DFT results

AlAg₂F₅ (Immm, orthorhombic) by DFT (r2SCAN) → stiffness matrix element C11 181 GPa, stiffness matrix element C12 87.8 GPa, stiffness matrix element C13 37.6 GPa, stiffness matrix element C22 122 GPa, stiffness matrix element C23 38.0 GPa, stiffness matrix element C33 93.8 GPa
Ga₂Ag₅ (C2/c, monoclinic) by DFT (r2SCAN) → electric field gradient (EFG) Vzz at gallium nuclei -2.07 ×10²¹ V/m², EFG asymmetry parameter η at the Ga site 0.57, absolute value of eQV_zz/h at the gallium nucleus 8.57 MHz, highest zero-field quadrupole resonance frequency of the Ga nuclei 4.51 MHz